RbBr in P4/mmm, Se at the Br position (Se_Br), doped with 25% selenium and biaxially strained by +1% in the (001) plane by LDA => total magnetization of the cell 1 μB, maximum local spin moment 0.465 μB
ordered Sc0.5In0.5N in R-3m, Fe at the In position (Fe_In), on 1 of 8 sublattice sites by r²SCAN+rVV10 => total magnetization of the cell 5 μB, maximum local spin moment 3.769 μB
TiSiC2 in P6_3mc, neutral H at an interstitial site (H_i), 32 atoms/cell by PBE (remark: doubtful) => total magnetization of the cell 0.224 μB, maximum local spin moment 0.039 μB
ordered Mg0.5Cd0.25Zn0.25O in R-3m, neutral vacancy on the Zn sublattice (V_Zn), 32 atoms/cell by PBEsol => total magnetization of the cell 2.001 μB, maximum local spin moment 0.176 μB
Al3BN4 in Cmc2_1, neutral vacancy on the B sublattice (V_B), 32 atoms/cell by r2SCAN => total magnetization of the cell 3 μB, maximum local spin moment 0.440 μB
ordered GaP0.75As0.25 in Amm2, neutral vacancy on the P sublattice (V_P) (site 2 of 2), 32 atoms/cell by WC (remark: doubtful) => total magnetization of the cell 0.463 μB, maximum local spin moment 0.114 μB
ordered Hf0.5Ti0.5O2 in P2_12_12, F at the O position (F_O) (next to 2 Hf and 1 Ti), 12.5% F doping by PBE+U => total magnetization of the cell 1 μB, maximum local spin moment 0.518 μB
3C-SiC in F-43m, Ga substituting for Si, 1 in 16 by PBE (remark: doubtful) => total magnetization of the cell 0.272 μB, maximum local spin moment 0.012 μB
ordered In1.5Ga0.5S3 in R3, neutral In self-interstitial (In_i), 30 atoms/cell by LDA (remark: doubtful) => total magnetization of the cell 0.001 μB, maximum local spin moment 0.000 μB
Al4P2AsSb in R3m, Se substituting for Sb, 1 in 4 by PBE+D3 (remark: doubtful) => total magnetization of the cell 0.000 μB, maximum local spin moment 0.000 μB
YSc4N5 in C2/m, neutral vacancy on the Sc sublattice (V_Sc) (site 2 of 2), 30 atoms/cell by LDA (remark: doubtful: the moment doesn't fit the electron count, so bands are partly filled on this k-mesh) => total magnetization of the cell 1.149 μB, maximum local spin moment 0.236 μB
antifluorite Mg2Ge in Fm-3m, In substituting for Ge, 1 in 8 by r2SCAN (remark: doubtful) => total magnetization of the cell 0.407 μB, maximum local spin moment 0.072 μB
Ta2O5 in Cmmm, N at the O position (N_O) (site 3 of 3), 5% N doping by AM05 => total magnetization of the cell 1 μB, maximum local spin moment 0.449 μB
fergusonite YNbO4, neutral Y antisite on the Nb site (Y_Nb), 24 atoms/cell by optB86b-vdW => total magnetization of the cell 2 μB, maximum local spin moment 0.434 μB
ordered Si0.5Ge0.5 in P-6m2, Mn at the Si position (Mn_Si), on 1 of 18 sublattice sites by RPBE => total magnetization of the cell 3 μB, maximum local spin moment 3.240 μB
VNbO4 in Imm2, F at the O position (F_O) (next to 1 Nb and 2 V), 25% F doping by PBE => total magnetization of the cell 2.944 μB, maximum local spin moment 1.749 μB
HP3-SiS2, As at the S position (As_S), 25% As doping by PBE => total magnetization of the cell 1 μB, maximum local spin moment 0.358 μB
Co3O4 in Fd-3m, neutral Co vacancy (6-fold site), 28-atom cell by PBEsol (remark: doubtful) => total magnetization of the cell 0.004 μB, maximum local spin moment 2.091 μB
chalcopyrite CuAlS2, Ni at the Cu position (Ni_Cu), on 1 of 8 sublattice sites by PBE => total magnetization of the cell 1 μB, maximum local spin moment 0.728 μB
ordered AlAs0.75Sb0.25 in Cm, Si at the Al position (Si_Al) (site 4 of 4), ε_biaxial = +1.2%, strain plane (10-10) in the ordered-cell basis, doping level 1/16 by PBEsol (remark: doubtful) => total magnetization of the cell 0.218 μB, maximum local spin moment 0.030 μB
ordered Ga0.2Al0.8P0.4Sb0.6 in Cm, Te at the P position (Te_P) (site 1 of 2), on 1 of 6 sublattice sites by MS2 (remark: doubtful) => total magnetization of the cell 0.111 μB, maximum local spin moment 0.005 μB
Mg2ZnO3 in P-3m1, Na at the Mg position (Na_Mg), on 1 of 8 sublattice sites by r2SCAN => total magnetization of the cell 1 μB, maximum local spin moment 0.169 μB
HfSnSi2O8 in I-4m2, neutral vacancy on the Sn sublattice (V_Sn), 48 atoms/cell by PBE => total magnetization of the cell 3.999 μB, maximum local spin moment 0.297 μB
marcasite-type RuP2 in Pnnm, Co substituting for Ru, 12.5% Co by PBEsol (remark: doubtful: the moment doesn't fit the electron count, so bands are partly filled on this k-mesh) => total magnetization of the cell 0.704 μB, maximum local spin moment 0.427 μB
ordered W0.5Mo0.5Se2 in P-6m2, Sb at the W position (Sb_W), on 1 of 4 sublattice sites by r²SCAN+D3(BJ) => total magnetization of the cell 1 μB, maximum local spin moment 0.238 μB
TiSiO4 in Cmmm, Nb at the Ti position (Nb_Ti), on 1 of 4 sublattice sites by PBE0 (remark: doubtful) => total magnetization of the cell 0.000 μB, maximum local spin moment 0.000 μB
TiCrN2 in P4/mmm, Ni at the Cr position (Ni_Cr), on 1 of 8 sublattice sites by PBEsol (remark: doubtful: two programs disagree under PBEsol) => total magnetization of the cell 17.94 μB
TiO2 in Fd-3m, Ga at the Ti position (Ga_Ti), on 1 of 8 sublattice sites by revPBE => total magnetization of the cell 0.987 μB, maximum local spin moment 0.092 μB
K6MnO4 in P63mc, neutral O vacancy (8-fold site), 44-atom cell by r2SCAN => total magnetization of the cell 20 μB, maximum local spin moment 3.804 μB
ordered Sn0.5Si0.5C in P3m1, neutral vacancy on the C sublattice (V_C) (site 1 of 6), 36 atoms/cell by BLYP (remark: doubtful: the moment doesn't fit the electron count, so bands are partly filled on this k-mesh) => total magnetization of the cell 1.624 μB, maximum local spin moment 0.397 μB
ordered Hf0.75Zr0.25O2 in Pmm2, In at the Hf position (In_Hf) (site 2 of 2), on 1 of 6 sublattice sites by PBEsol (remark: doubtful: the moment doesn't fit the electron count, so bands are partly filled on this k-mesh) => total magnetization of the cell 0.845 μB, maximum local spin moment 0.114 μB
calcite-type MgCO3, neutral vacancy on the Mg sublattice (V_Mg), 40 atoms/cell by PBEsol => total magnetization of the cell 2 μB, maximum local spin moment 0.098 μB